Simulation summary

Crystal & System & Method & Remark & Result \\
\hline
InGaZnO4 quenched into the amorphous state at 3 K ps⁻¹ & O atom (bonded to 1 In, 1 Ga and 2 Zn at 1.81 to 2.19 Å), sample 8, generated by quenching, no defect introduced & r²SCAN with semicore states & such values missed their lab check; a learned potential made the glass; the sign means little, as η is near 1 & ¹⁷O C_Q 2.66 MHz \\
amorphous In-Zn mixed oxide with a molar In-to-Zn ratio of 1:5 & Zn atom (bonded to 4 O at 1.86 to 2.03 Å), sample 2, generated by quenching, no defect introduced & HSE06 on r²SCAN geometries & such values missed their lab check; a learned potential made the glass; the sign means little, as η is near 1 & zinc-67 quadrupolar coupling C_Q -19.6 MHz \\
amorphous MoO3 with 4.1 OH per nm² (a model of molybdenum's native oxide) & reaction O-H* + Ru(C6H6)(chd) → O-Ru(C6H6)(chd·H)* (Ru(C6H6)(chd) = (benzene)(1,3-cyclohexadiene)ruthenium), 1.46 nm² cell & r²SCAN+rVV10 & not checked against measurements; one patch of a glass that a learned potential made & reaction energy with the products still adsorbed, referenced to the separated reactants -1.79 eV \\
rutile TiO2 with 1 Ti replaced by Mg and 1 oxygen vacancy in a supercell of 8 formula units & lowest-energy config. found, (110) film strained to match IrO2, s.g. Cm, ideal rutile axes a ≤ b & r²SCAN+rVV10 & not checked against measurements; functionals disagree on whether it's polar; for one orientation of the dopants; undoped rutile TiO2 comes out much too soft; includes local shifts around the defects & mean Ti polar displacement ⟨ua⟩ 0.008 angstrom; polar displacement parallel to b averaged over titanium sites 0.008 angstrom; mean polar displacement Δ_Ti along c 0.185 angstrom \\
adsorbate-free Co (0001) facet & Si atom (in C2H6Si; bonded to 2 C, and to 2 Co of the surface) of the adsorbed product of the step SiMe3* → SiMe2* + Me* (earlier: SiMe3(NMe2) dissociates at its bond to NMe2), at a coverage of 1.19/nm² & r²SCAN on r²SCAN+rVV10 geometries & the product may have lower forms & ground-state Bader charge of Si 1.60 e; Bader charge on Si in the core-hole state, including the charge of the hole 0.59 e; number of electrons gained by the adsorbate on core-hole formation from Bader analysis, which overestimates the charge transfer 1.43 \\
the gas-phase dissociative electron attachment e⁻ + InMeF → InMe⁻ + F & - & CCSD(T)//ωB97X-D3(BJ) & not checked against measurements & thermochemical threshold Eth(0 K) 3.46 eV \\
gas-phase dissociation ZnEt(OiPr) → ZnEt + OiPr & - & ωB97M-V//ωB97X-D3(BJ) & not checked against measurements & ΔE_diss(0 K) 3.75 eV \\
reaction RuOF4(g) + 2 NH3(g) → Ru(s) + N2(g) + H2O(g) + 4 HF(g) & - & rev-vdW-DF2 & this method missed its lab check, putting depositions too far uphill & ZPE-uncorrected reaction energy (electronic energies only) -3.04 eV; free energy change of the reaction at 200 °C, 1 bar of each gas -5.16 eV; free energy change of the reaction at 300 °C, 1 bar of each gas -5.56 eV; free energy change of the reaction at 400 °C, 1 bar of each gas -5.97 eV \\
hydroxylated anatase TiO2(001), with 4.7 terminal OH per nm² & C atom (bonded to 3 H and N; one of 2 alike) of intact adsorbed SiMe3(NMe2), coverage 0.78 per nm² & PBEsol ΔSCF on r²SCAN+rVV10 geometries & its lab check passed, but had no case like this; the real surface's full reconstruction is left out; at best metastable, as a reacted form is lower & binding energy Eb of the carbon 1s level with respect to the vacuum level of the surface without adsorbates (calibrated to one measured line) 290.49 eV \\
a-In–Ga–Zn–O with cation ratio In:Ga:Zn = 5:1:6 & Zn atom (bonded to 4 O at 1.90 to 2.11 Å), sample 4, generated by quenching, no defect introduced & HSE06 on r²SCAN geometries & such values missed their lab check; a learned potential made the glass & zinc-67 quadrupolar coupling C_Q 29.4 MHz \\
Cl⁻ production by DEA to gas-phase GeFCl with GeF as the neutral fragment & - & CCSD(T)//ωB97X-D3(BJ) & not checked against measurements & thermochemical threshold Eth(0 K) 0.67 eV \\
single Mo adatom on the Mo_0.75Ta_0.25 surface alloy on Mo(110) (alloyed in the top layer only) & - & transition-state theory on r²SCAN+rVV10 & not checked against measurements; the added element's arrangement is assumed & adatom hop rate per path along the easy diffusion direction at 25 °C 3.3e-07 s⁻¹; adatom hop rate per path along the easy diffusion direction at 100 °C 0.0020 s⁻¹; adatom hop rate per path along the easy diffusion direction at 250 °C 42 s⁻¹; adatom hop rate per path along the easy diffusion direction at 400 °C 10000 s⁻¹ \\